Simulation summary

Q: What does r²SCAN give for Ba2RhZn3Ge4 in #115?
A: The average Bader charge of Ba is 1.23 e, the average Bader charge of Rh is -0.64 e, the average Bader charge of Zn is 0.06 e and the average Bader charge of Ge is -0.51 e.

Q: What does r2SCAN+rVV10 give for K8OI3Br3 in #166?
A: The average Bader charge of K is 0.82 e, the average Bader charge of O is -1.52 e, the average Bader charge of I is -0.82 e and the average Bader charge of Br is -0.85 e.

Task: estimate the r2SCAN+rVV10 result for Cs2TiBr6 in #225.
Answer: average Bader charge of Cs 0.85 e, average Bader charge of Ti 1.96 e and average Bader charge of Br -0.61 e

Q: What does r2SCAN+rVV10 give for K2CdSb2 in #12?
A: The average Bader charge of K is 0.75 e, the average Bader charge of Cd is 0.15 e and the average Bader charge of Sb is -0.83 e.